| formula | space group | theory | remark | net spin moment [μB/atom] |
|---|---|---|---|---|
| NiO | Cmcm | r2SCAN+U | - | 0.00 |
| Ti2SiN4 | P-4m2 | r²SCAN | - | 0.00 |
| LaGa3O3 | Pc | r²SCAN | - | 0.00 |
| GaGeF7 | C2221 | r2SCAN+rVV10 | - | 0.00 |
| Sc4CS5 | P-1 | r²SCAN | - | 0.00 |
| Sn2Ge | Cmcm | r²SCAN | - | 0.00 |
| Y2GaP3 | R3m | r2SCAN+rVV10 | - | 0.00 |
| Cr2ThO4 | I41/a | r2SCAN+U | - | 0.00 |
| PoTeSe | P3m1 | rev-vdW-DF2 | - | 0.00 |
| Pr4RuPt7 | R-3m | r²SCAN | 4f moments left out | 0.00 |
| Ti2OsTe4 | Cm | r2SCAN+rVV10 | the magnetic order is undecided | 0.00 |
| BrF3 | Cmc21 | r2SCAN+rVV10 | - | 0.00 |